According to r²SCAN, La2TiTaN5 in No. 36 has a cohesive energy with spin-orbit coupling of 6.45 eV/atom.

According to r²SCAN, La2WO6 in No. 31 has a cohesive energy with spin-orbit coupling of 6.86 eV/atom.